Simulation summary

A C atom (in CH3Al; bonded to 3 H and Al) of the adsorbed product of the step O-H* + O-AlMe2* → (O)2AlMe* + CH4 (earlier: AlMe3 monomer binds at O-H and loses Me as CH4) on amorphous SiO2 with 4.1 OH per nm² (coverage 0.69 per nm²) was studied in r2SCAN ΔSCF on r2SCAN+rVV10 geometries (remark: its lab check passed, but had no case like this; one small patch, and a learned potential made the glass; the surface is metastable, as it has a lower form; the product may have lower forms), where its C 1s BE (vs. E_vac of the adsorbate-free surface, one-point calibration to experiment) equals 290.13 eV.